Simulation summary

Crystal	Symmetry	System	Method	Remark	Result
gaseous TiCl3(hfac)	-	name: trichloro(hexafluoroacetylacetonato)titanium	ωB97M-V//ωB97X-D3(BJ)	-	Ti 3d AO contribution to the excess-electron MO (optimized anion) 77 %; Cl 3p AO contribution to the excess-electron MO (optimized anion) 12 %; proportion of the added electron's orbital lying outside the occupied shells of the free atoms at the optimized anion geometry 8 %; root-mean-square (RMS) radius of the orbital occupied by the extra electron in the geometry-optimized anion 1.2 Å
CH3 adsorbed on Si-terminated CoSi2(111) precovered with 6.3 CH2CHCH2 per nm²	-	1.12 nm² cell	RPBE//rev-vdW-DF2	the same calculation in rev-vdW-DF2 missed its lab check on clean surfaces; the surface itself rearranges; the search may have missed a lower arrangement of the layer	binding energy to the surface (negative if bound) -1.53 eV; adsorption energy relative to that on the clean surface (positive = destabilized) 0.37 eV
pristine GaN(10-10)	-	O atom (bonded to C) of intact adsorbed CO, surface coverage 1.01 nm⁻²	HSE06 ΔSCF on r²SCAN+rVV10 geometries	its lab check passed, but had no case like this	O 1s BE (vs. E_vac of the adsorbate-free surface, one-point calibration to experiment) 535.75 eV
bare (10-10)-oriented β-Si₃N₄ surface	-	F atom (in F4W; bonded to W; one of 4 alike) of reacted WF6 (split into F4W (on N) and 2 × F (on Si)), surface coverage 0.76 nm⁻²	r²SCAN ΔSCF on r²SCAN+rVV10 geometries	not checked against measurements; other products may be lower; less sure, as electrons probably drifted into a level that the hole pulls down	F 1s core-level shift (CLS) from the line of F bound to W in gas-phase WF₆ -2.73 eV; screening contribution to the F 1s binding energy shift with respect to F bound to W in gaseous WF₆ -1.74 eV
rutile SnO₂	-	point defect Co_Sn, charge +1, spin 1, about C2v symmetry, nucleus: O with 1 Co at 1.99 Å and 2 Sn at 2.28 Å, 1.99 Å from the atom with the most spin	PBEsol on HSE06 geometries	the ground state is unsure; another electronic state than HSE06's; not a gapped ground state in this method	isotropic ¹⁷O HFCC -6.27 MHz; ¹⁷O dipolar hyperfine coupling T (A∥ = a_iso + 2T) -23.2 MHz; eQV_zz/h at the ¹⁷O nucleus 2.42 MHz; Voronoi spin population of the atom 0.302 electrons
gaseous RuOI2	-	name: diiodooxoruthenium	binary-encounter-Bethe (BEB) theory on G0W0 levels//ωB97X-D3(BJ)	not checked against measurements; a ground state's spin is unsure	maximum total electron-impact ionization cross section 17.4 Å²; electron impact energy at maximum σ_ion 63 eV
amorphous In-Ga-Zn-O (In:Ga:Zn = 5:1:6)	-	Zn atom (bonded to 5 O; 2.74 Å from the defect) at an O vacancy holding two H (charge +2; as one H on metal and a hydroxyl; the missing O was bonded to 1 In and 2 Zn; nearest metals Zn at 1.9 Å, Zn at 2.0 Å, In at 2.2 Å, Zn at 2.7 Å and Zn at 3.1 Å)	r2SCAN meta-GGA	such values missed their lab check; a learned potential made the glass; the sign means little, as η is near 1	⁶⁷Zn quadrupole coupling C_Q (eQV_zz/h) 24.3 MHz; EFG asymmetry parameter η 0.98
Ni(CH₂CCH₂) on the Ni-terminated (100) surface of δ-Ni₂Si (axes b < a < c) bearing 8.6 SiCl species per nm²	-	1.05 nm² of surface per periodic cell	rev-vdW-DF2	the layer has a lower arrangement that the search missed	longest nickel-carbon bond length in the adsorbate 1.98 Å; longest carbon-hydrogen bond length in the adsorbate 1.10 Å; maximum C-C bond length within the adsorbate 1.38 Å
triclinic Ge₄SeS₃	P-1	point defect Sn_S, alloy with ordered site occupancy, 2i crystallographic site with 3 adjacent germanium atoms, 2.43 Å away on average	DD-RSH-CAM	a charge may not be stable	zero-phonon energy for hole capture at a centre of charge -1 0.90 eV; relaxation energy for hole capture in charge state -1 0.25 eV; average phonon energy ⟨ħω⟩ for hole trapping at a defect of charge -1 18 meV; HR factor S, lower limit (h⁺ capture, charge state -1) 14.0; classical activation barrier to radiationless hole capture at a centre of charge -1 0.42 eV; emission peak energy for radiative hole capture in charge state -1 0.65 eV
cubic RhAl	Pm-3m	interstitial Ar (Arᵢ) diffusion, highest-energy TS for 3D migration, Ar coordination: 4 Al + 2 Rh	r2SCAN meta-GGA	-	minimum Ar-Al distance 2.16 Å; minimum Ar-Rh distance 2.16 Å; separation of the argon atom from the closest ideal Ar-neighboring rhodium lattice site 1.56 Å; site-to-site distance d for the Ar jump 1.20 Å
monoclinic InGaZnO₄	P2/m	nearest-neighbor F_O–Fᵢ pair, ordered cations, at the O site with nearest neighbours 2 Ga + 2 Zn (d_avg = 1.99 Å), spin moment 1 μB in the +1 charge state and 0 μB in the 0 charge state	HSE06 hybrid DFT	such energies were too low in their lab check	vertical emission energy for radiative electron capture at charge state +1 0.93 eV; vertical valence-band-to-defect transition energy, initial charge +1 2.09 eV
Si0.5Ge0.5(100), with OH on each dimer's Si and H on its Ge, on alternate sides of the row	-	band of the skeletal bend at Mo bonded to Cl and three O (one mode per cell) at the reacting site after the step O-H* + MoO2Cl2 → O-MoO2Cl* + HCl, 1.2 nm² cell	r²SCAN+rVV10	one random arrangement of the alloy; the product may have lower forms	wave number (harmonic) 335 cm-1; harmonic band position after H → D exchange 342 cm-1